Simulation summary

1. ScMnCo2C in P2/m, monoclinic, Fe substitutional on Co, substituted fraction x = 1/12: r2SCAN (remark: doubtful) ΔE_sub 0.32 eV
2. Pt5Au in P4/mmm, tetragonal, Ga substitutional on Pt (site 3 of 3), substituted fraction x = 1/20: PET-OMat-S (machine-learned potential) ΔE_sub -1.70 eV